Computed values

DFT (PBEsol) run on hydroxylated (101) face of α-cristobalite SiO2 with 4.9 OH nm⁻² present as single silanols, band of the O-H stretch of weakly hydrogen-bonded OH bonded to Si (the higher in wavenumber of 2 such; 2 modes per cell) at the reacting site before the step O-H* + HfCp(NMe2)3 → O-Hf(NMe2)3* + CpH, 1.6 nm² cell (remark: not checked against measurements; rough, from few k-points) finished: integrated IR absorption intensity per cell, summed over both in-plane polarisations = 790 km/mol
rev-vdW-DF2 run on amorphous InGaZnO4 with 6.9 OH per nm², band of the Ga-O stretch of OH bonded to Ga (the higher in wavenumber of 2 such; one mode per cell) at the reacting site before the step O-H* + O-ZnEt* → (O)2Zn* + C2H6 (earlier: ZnEt2 binds at O-H and loses Et as C2H6), 1.2 nm² cell (remark: not checked against measurements; one small patch, and a learned potential made the glass) finished: surface-normal component of the infrared intensity per cell = 14 km/mol
DFT (PBEsol) run on clean Si(001)-2×1, band of the antisymmetric C-H stretch of CH3 bonded to Ge (2 modes per cell) at the reacting site after the step GeH3CH3(g) → GeH2CH3* + H* (at the two atoms of one dimer (bare Si and bare Si)), 2.4 nm² cell (remark: not checked against measurements; the product may have lower forms; rough, from few k-points) finished: integrated IR absorption intensity per cell, summed over both in-plane polarisations = 3.1 km/mol